We ran DFT (PBE) on Sc₂In₄O₉ (Cm, No. 8) (remark: doubtful: it includes the strain energy of another functional's geometry) and found that its enthalpy of mixing ΔH_mix from the C2/m end members In₂O₃ and Sc₂O₃ is 21.00 meV/atom.